First-principles data

transition-state theory on optB88-vdW//r2SCAN+rVV10 predicts that the reaction [C2H2N3]* + Ru(tmm)(CO)3 → [C2H2N3]Ru(tmm)(CO)2* + CO (Ru(tmm)(CO)3 = tricarbonyl(trimethylenemethane)ruthenium) at a full inhibitor layer of 1,2,4-triazole (bound by triazole → C2H2N3* + ½ H2; 5.4 per nm²), less one molecule per cell, on bare copper(111) (1.48 nm² surface unit cell, gas-phase pressure of 10 Pa) (remark: not checked against measurements; a spectator ligand has slipped on or left its metal; an unconfirmed saddle; its electronic state is in doubt; the top may be a constrained point on the way into the layer; with estimated vibrations) has an E$_{a}$(from adsorbed state, 250 °C) in the Arrhenius rate law of 1.36 eV, a base-10 logarithm of the unimolecular rate constant from the adsorbed state in s⁻¹ at 250 °C of -0.5, a log10 of the rate constant of the reverse reaction in s⁻¹ at 250 °C of 6.3 and a log10 of the reaction probability at 250 °C of -12.3.
transition-state theory on optB88-vdW//r2SCAN+rVV10 predicts that the reaction [C6H8]H* + RuO4 → [C6H8]ORuO2(OH)* at a full inhibitor layer of 1-hexyne (bound by BuCCH → C6H9* + ½ H2; 6.3 per nm²) on bare Ru(0001) (1.57 nm² cell, gas at 10 Pa) (remark: not checked against measurements; an unconfirmed saddle; its electronic state is in doubt; the adsorbed precursor is ionized, so this holds only at about one per cell; with estimated vibrations) has an E$_{a}$(from adsorbed state, 250 °C) in the Arrhenius rate law of 1.17 eV and a base-10 logarithm of the unimolecular rate constant from the adsorbed state in s⁻¹ at 250 °C of -0.4.
transition-state theory on r2SCAN+rVV10 predicts that the reaction [C6H5N]H* + InCp → [C6H5N]In* + CpH (InCp = (cyclopentadienyl)indium) at a full inhibitor layer of aniline (bound by aniline → C6H6N* + ½ H2; 4.5 per nm²), less one molecule per cell, on clean TiN(100) (1.78 nm² surface unit cell, gas-phase pressure of 10 Pa) (remark: not checked against measurements; its electronic state is in doubt; with estimated vibrations) has an E$_{a}$(from adsorbed state, 250 °C) in the Arrhenius rate law of 1.30 eV, a log10 of the pre-exponential factor for the reaction from the adsorbed state in s⁻¹ at 250 °C of 12.5 and a base-10 logarithm of the unimolecular rate constant from the adsorbed state in s⁻¹ at 250 °C of 0.0.
transition-state theory on rev-vdW-DF2//r2SCAN+rVV10 predicts that the reaction [C8H18O3P]* + Mo(CO)6 → [C8H18O3P]Mo(CO)5* + CO at a full inhibitor layer of octylphosphonic acid (bound by OctPO3H2 + OH* → PC8H18O3* + H2O; 4.1 per nm²) on a-SiO$_{2}$ (4.1 OH/nm²) (1.45 nm² surface unit cell, gas-phase pressure of 10 Pa) (remark: not checked against measurements; a higher saddle may lie on the way; one patch of a glass that a learned potential made; the slab has a lower form; with estimated vibrations) has an E$_{a}$(from adsorbed state, 250 °C) in the Arrhenius rate law of 3.37 eV, a base-10 logarithm of the unimolecular rate constant from the adsorbed state in s⁻¹ at 250 °C of -20.3, a log10 of the rate constant of the reverse reaction in s⁻¹ at 250 °C of 12.3 and a log10 of the reaction probability at 250 °C of -33.9.
transition-state theory on r2SCAN+rVV10 gives the reaction Ru(tmm)(CO)3 → Ru(tmm)(CO)3* (between the inhibitors; Ru(tmm)(CO)3 = tricarbonyl(trimethylenemethane)ruthenium) at a full inhibitor layer of (dimethylamino)trimethylsilane (bound by SiMe3(NMe2) → SiC5H14N* + ½ H2; 2.0 per nm²) on bare Mo(110) (1.54 nm² cell, gas at 10 Pa) (remark: not checked against measurements; from a constrained structure, not a true saddle; its electronic state is in doubt; the inhibitors move aside, over an unknown barrier; the top may be a constrained point on the way into the layer; with estimated vibrations) an E$_{a}$(from adsorbed state, 250 °C) in the Arrhenius rate law of 0.27 eV, a log10 of the pre-exponential factor for the reaction from the adsorbed state in s⁻¹ at 250 °C of 11.0 and a base-10 logarithm of the unimolecular rate constant from the adsorbed state in s⁻¹ at 250 °C of 8.4.
transition-state theory on optB88-vdW//r2SCAN+rVV10 gives the reaction Mo(cht)(CO)3 → Mo(cht)(CO)2* + CO* (Mo(cht)(CO)3 = tricarbonyl(cycloheptatriene)molybdenum) on bare Co(0001) (0.84 nm² cell, gas at 10 Pa) (remark: r2SCAN+rVV10 missed its lab check on sticking probabilities) an E$_{a}$(from adsorbed state, 250 °C) in the Arrhenius rate law of 0.20 eV, a base-10 logarithm of the unimolecular rate constant from the adsorbed state in s⁻¹ at 250 °C of 11.1, a log10 of the rate constant of the reverse reaction in s⁻¹ at 250 °C of 2.5 and a log10 of the reaction probability at 250 °C of 0.0.
transition-state theory on rev-vdW-DF2//r2SCAN+rVV10 gives the reaction butanal → butanal* (bound by its C and its O, with one of the surface's OH pulled off it and onto the C in the product's settled form) on a-Al$_{2}$O$_{3}$ (7.2 OH/nm²) (1.11 nm² surface unit cell, gas-phase pressure of 10 Pa) (remark: this method missed its lab check on sticking probabilities; includes a surface proton's move; one patch of a glass that a learned potential made; the slab has a lower form) an E$_{a}$(from adsorbed state, 250 °C) in the Arrhenius rate law of 1.33 eV, a base-10 logarithm of the unimolecular rate constant from the adsorbed state in s⁻¹ at 250 °C of -1.1 and a log10 of the forward turnover frequency in s⁻¹ at 250 °C, neglecting the reverse reaction of -5.9.
transition-state theory on optB88-vdW//r2SCAN+rVV10 gives the reaction C5H4N* + H2O → pyridine + OH* at a full inhibitor layer of pyridine (bound by pyridine → C5H4N* + H*; 3.8 per nm²) on bare C54 TiSi$_{2}$(001) surface (1.57 nm² surface unit cell, gas-phase pressure of 10 Pa) (remark: r2SCAN+rVV10 missed its lab check on layers' densities and losses; the slab has a lower form) an E$_{a}$(from adsorbed state, 250 °C) in the Arrhenius rate law of 0.59 eV, a base-10 logarithm of the unimolecular rate constant from the adsorbed state in s⁻¹ at 250 °C of 7.7 and a log10 of the reaction probability at 250 °C of -5.7.
transition-state theory on r2SCAN+rVV10 gives the reaction Ru(C5H5)Et(CO)2* + H2 → RuHEt(CO)2* + CpH on amorphous Si3N4 with 4.3 NH2 and 4.3 NH per nm², carrying the product of RuCpEt(CO)2 → RuC9H10O2* (with new covalent bonds) (1.16 nm² surface unit cell, gas-phase pressure of 10 Pa) (remark: not checked against measurements; its edge-sharing tetrahedra may be unusually reactive; one patch of a glass that a learned potential made; the reference surface relaxed to a lower form; the slab has a lower form) an E$_{a}$(from adsorbed state, 250 °C) in the Arrhenius rate law of 1.67 eV, a log10 of the pre-exponential factor for the reaction from the adsorbed state in s⁻¹ at 250 °C of 11.2, a base-10 logarithm of the unimolecular rate constant from the adsorbed state in s⁻¹ at 250 °C of -4.8, a log10 of the rate constant of the reverse reaction in s⁻¹ at 250 °C of 9.9, an Arrhenius activation energy of the gaseous product's desorption step, 250 °C of 0.63 eV and a log10 of the prefactor of desorption of the gaseous product in s⁻¹ at 250 °C of 17.5.
transition-state theory on r2SCAN+rVV10 predicts that the reaction SiH(NMe2)3 → Si(NMe2)3* + H* (SiH(NMe2)3 = tris(dimethylamino)silane) at a full inhibitor layer of aniline (bound by aniline → C6H6N* + ½ H2; 2.7 per nm²), less one molecule per cell, on bare W(110) (1.48 nm² cell, gas at 10 Pa) (remark: not checked against measurements; with estimated vibrations) has an E$_{a}$(from adsorbed state, 250 °C) in the Arrhenius rate law of 0.41 eV, a log10 of the pre-exponential factor for the reaction from the adsorbed state in s⁻¹ at 250 °C of 10.3, a base-10 logarithm of the unimolecular rate constant from the adsorbed state in s⁻¹ at 250 °C of 6.4, a log10 of the rate constant of the reverse reaction in s⁻¹ at 250 °C of 8.8 and a log10 of the reaction probability at 250 °C of -2.4.
transition-state theory on r2SCAN+rVV10 predicts that the reaction HfCl4 → HfCl3* + Cl* at a full inhibitor layer of (dimethylamino)trimethylsilane (bound by SiMe3(NMe2) + H* → SiC3H9* + C2H7N; 2.8 per nm²), less one molecule per cell, on OH-covered wurtzite CoO(0001) (5.7 bridging OH/nm²) as a model for the native oxide on Co (1.40 nm² surface unit cell, gas-phase pressure of 10 Pa) (remark: not checked against measurements; with estimated vibrations) has an E$_{a}$(from adsorbed state, 250 °C) in the Arrhenius rate law of 0.23 eV, a log10 of the pre-exponential factor for the reaction from the adsorbed state in s⁻¹ at 250 °C of 13.1, a base-10 logarithm of the unimolecular rate constant from the adsorbed state in s⁻¹ at 250 °C of 10.9, a log10 of the rate constant of the reverse reaction in s⁻¹ at 250 °C of 9.7 and a log10 of the forward turnover frequency in s⁻¹ at 250 °C, neglecting the reverse reaction of 4.1.
transition-state theory on optB88-vdW//r2SCAN+rVV10 gives the reaction Mo(NtBu)2(NMe2)* + H2 → MoH(NtBu)(NHtBu)(NMe2)* on O-bound bis(tert-butylimido)(dimethylamido)molybdenum fragment from the reaction of Mo(NtBu)2(NMe2)2 with surface O-H (byproduct HNMe2) on amorphous HfO$_{2}$ having 6.7 OH per nm² (2.39 nm² surface unit cell, gas-phase pressure of 10 Pa) (remark: not checked against measurements; one patch of a glass that a learned potential made; other bonds change too; the reference surface relaxed to a lower form; with estimated vibrations) an E$_{a}$(from adsorbed state, 250 °C) in the Arrhenius rate law of 1.38 eV, a base-10 logarithm of the unimolecular rate constant from the adsorbed state in s⁻¹ at 250 °C of -3.1, a log10 of the rate constant of the reverse reaction in s⁻¹ at 250 °C of 2.5 and a log10 of the forward turnover frequency in s⁻¹ at 250 °C, neglecting the reverse reaction of -10.5.
transition-state theory on optB88-vdW//r2SCAN+rVV10 gives the reaction O-[C3H9Si]* + MoCl5 → O-MoCl4* + [C3H9Si]Cl at a full inhibitor layer of (dimethylamino)trimethylsilane (bound by SiMe3(NMe2) + H* → SiC3H9* + C2H7N; 2.8 per nm²) on hydroxylated (0001) surface of wurtzite ZnO with 5.6 bridging OH groups per nm² (1.44 nm² surface unit cell, gas-phase pressure of 10 Pa) (remark: not checked against measurements; a surface atom is drawn up, over an unknown barrier; from a constrained structure, not a true saddle; may be too low, as electrons probably enter the slab's coarsely sampled conduction band; other bonds change too; the polar slab has an unscreened field; the top may be a constrained point on the way into the layer; with estimated vibrations) an E$_{a}$(from adsorbed state, 400 °C) in the Arrhenius rate law of 1.60 eV, a base-10 logarithm of the unimolecular rate constant from the adsorbed state in s⁻¹ at 400 °C of -0.6, a log10 of the rate constant of the reverse reaction in s⁻¹ at 400 °C of -10.2 and a log10 of the reaction probability at 400 °C of -13.7.
transition-state theory on HSE06-D3(BJ)//r2SCAN+rVV10 gives the reaction Ru(dmbd)(CO)3 → Ru(dmbd)(CO)2* + CO (Ru(dmbd)(CO)3 = tricarbonyl(2,3-dimethylbutadiene)ruthenium) on fully H-covered 4H-SiC(0001) with one adatom on each top Si site (0.98 nm² surface unit cell, gas-phase pressure of 10 Pa) (remark: r2SCAN+rVV10 missed its lab check on sticking probabilities; on the hexagonally stacked one of this polytype's two terraces) an E$_{a}$(from adsorbed state, 250 °C) in the Arrhenius rate law of 1.65 eV, a base-10 logarithm of the unimolecular rate constant from the adsorbed state in s⁻¹ at 250 °C of -2.3, a log10 of the rate constant of the reverse reaction in s⁻¹ at 250 °C of 9.3 and a log10 of the reaction probability at 250 °C of -15.3.
transition-state theory on rev-vdW-DF2//r2SCAN+rVV10 predicts that the reaction Ru(EtCp)* + H2 → RuH(EtCp)* + H* (with that H on an atom that held the fragment) on amorphous Ta2O5 with 4.7 OH per nm², carrying the product of O-H* + Ru(EtCp)(dmpd) → O-Ru(EtCp)* + Hdmpd (1.27 nm² cell, gas at 10 Pa) (remark: not checked against measurements; a bond of the adsorbed molecule is much longer than in the gas; one patch of a glass that a learned potential made; the precursor's own reaction is doubtful; the slab has a lower form) has an E$_{a}$(from adsorbed state, 250 °C) in the Arrhenius rate law of 1.14 eV, a base-10 logarithm of the unimolecular rate constant from the adsorbed state in s⁻¹ at 250 °C of 2.0 and a log10 of the forward turnover frequency in s⁻¹ at 250 °C, neglecting the reverse reaction of -5.5.
transition-state theory on optB88-vdW//r2SCAN+rVV10 predicts that the reaction Hf(NMe2)4 → C8H23HfN4* + H* (by C-H scission; Hf(NMe2)4 = tetrakis(dimethylamido)hafnium) at a full inhibitor layer of (dimethylamino)trimethylsilane (bound by SiMe3(NMe2) → SiC5H14N* + ½ H2; 1.9 per nm²), less one molecule per cell, on bare iridium(111) (1.59 nm² surface unit cell, gas-phase pressure of 10 Pa) (remark: not checked against measurements; with estimated vibrations) has an E$_{a}$(from adsorbed state, 250 °C) in the Arrhenius rate law of 0.91 eV, a base-10 logarithm of the unimolecular rate constant from the adsorbed state in s⁻¹ at 250 °C of 4.3, a log10 of the rate constant of the reverse reaction in s⁻¹ at 250 °C of 7.4 and a log10 of the reaction probability at 250 °C of 0.0.
transition-state theory on optB88-vdW//r2SCAN+rVV10 predicts that the reaction Si-H* + MoF6 → Si-F* + MoHF5 on Si0.5Ge0.5(100)-(2×1), with one H on each dimer atom (1.22 nm² cell, gas at 10 Pa) (remark: r2SCAN+rVV10 missed its lab check on sticking probabilities; an electron probably moves on adsorption; one random arrangement of the alloy; the path was followed in a higher electronic state) has an E$_{a}$(from adsorbed state, 250 °C) in the Arrhenius rate law of 0.97 eV and a base-10 logarithm of the unimolecular rate constant from the adsorbed state in s⁻¹ at 250 °C of 1.7.
transition-state theory on HSE06-D3(BJ)//r2SCAN+rVV10 predicts that the reaction Ru(dmbd)(CO)2* + H2 → Ru(dmbd)(CO)2(H2) (which leaves the surface) on hydroxylated monoclinic ZrO2(-111), with 4.5 bridging OH per nm², carrying the product of Ru(dmbd)(CO)3 → Ru(dmbd)(CO)2* + CO (1.33 nm² surface unit cell, gas-phase pressure of 10 Pa) (remark: not checked against measurements) has an E$_{a}$(from adsorbed state, 250 °C) in the Arrhenius rate law of 0.80 eV, a base-10 logarithm of the unimolecular rate constant from the adsorbed state in s⁻¹ at 250 °C of 6.0, a log10 of the rate constant of the reverse reaction in s⁻¹ at 250 °C of 8.9, an Arrhenius activation energy of the gaseous product's desorption step, 250 °C of 0.66 eV, a log10 of the rate coefficient for desorption of the gaseous product in s⁻¹ at 250 °C of 11.4 and a log10 of the reaction probability at 250 °C of -6.8.
transition-state theory on r2SCAN+rVV10 predicts that the reaction O-H* + HfCl4 → O-HfCl3* + HCl at a full inhibitor layer of 3-hexyne (bound by hexyne + H* → C6H11*; 2.8 per nm²) on Cu native-oxide surrogate, Cu$_{2}$O(100) with 5.6 bridging OH per square nanometer (1.43 nm² surface unit cell, gas-phase pressure of 10 Pa) (remark: not checked against measurements; a higher saddle may lie on the way; an unconfirmed saddle; the rate leaves out the wait in a deeper state, so may be far too fast; with estimated vibrations) has an E$_{a}$(from adsorbed state, 250 °C) in the Arrhenius rate law of 0.83 eV and a base-10 logarithm of the unimolecular rate constant from the adsorbed state in s⁻¹ at 250 °C of 5.1.
transition-state theory on r2SCAN+rVV10 predicts that the reaction Cl* + Hf(NEtMe)4 → NEtMe* + HfCl(NEtMe)3 (Hf(NEtMe)4 = tetrakis(ethylmethylamido)hafnium) on Si(100)-2×1:Cl, with a single Cl on every dimer atom (1.18 nm² surface unit cell, gas-phase pressure of 10 Pa) (remark: this method missed its lab check on sticking probabilities; a lower path may exist; an electron probably moves on adsorption; crowded by its periodic images) has an E$_{a}$(from adsorbed state, 250 °C) in the Arrhenius rate law of 1.37 eV, a log10 of the pre-exponential factor for the reaction from the adsorbed state in s⁻¹ at 250 °C of 10.4 and a base-10 logarithm of the unimolecular rate constant from the adsorbed state in s⁻¹ at 250 °C of -2.8.
transition-state theory on r2SCAN+rVV10 predicts that the reaction hexyne → C6H9* + H* (by C-H scission, on the surface's metal atoms; hexyne = 3-hexyne) on bare cubic TaN(100), distorted (1.54 nm² cell, gas at 10 Pa) (remark: this method missed its lab check on sticking probabilities; a structure isn't fully relaxed; the ideal slab's distortion is peculiar to this cell) has an E$_{a}$(from adsorbed state, 250 °C) in the Arrhenius rate law of 0.97 eV, a log10 of the pre-exponential factor for the reaction from the adsorbed state in s⁻¹ at 250 °C of 11.9, a base-10 logarithm of the unimolecular rate constant from the adsorbed state in s⁻¹ at 250 °C of 2.5, a log10 of the rate constant of the reverse reaction in s⁻¹ at 250 °C of -2.5 and a log10 of the reaction probability at 250 °C of 0.0.